wurtzite AlN in P63mc, Si on Al's site next to interstitial N, charge +1, spin 1/2, about Cs symmetry by DD-PBE0 on HSE06 geometries => net spin magnetization summed over all Al sites 0.05 electrons, net spin magnetization summed over all N sites 0.93 electrons, net spin magnetization summed over all Si sites 0.01 electrons
alpha-Al2O3, Na_{Al}, charge -1, spin 1/2, about C1 symmetry by PBEsol on HSE06 geometries => net spin magnetization summed over all Al sites 0.00 electrons, net spin magnetization summed over all Na sites 0.01 electrons, net spin magnetization summed over all O sites 0.99 electrons